DFT results

Task: estimate the r2SCAN meta-GGA result for migration of the F interstitial in Ta2C (ditantalum carbide) (P-3m1) (highest TS for 3D diffusion, F coordination: 4 Ta + 1 C, off-lattice host C).
Answer: vibrational energy ħω of F in the fixed host (lowest of three modes) 58 meV, vibrational energy ħω of F in the fixed host (middle of three modes) 67 meV and vibrational energy ħω of F in the fixed host (highest of three modes) 75 meV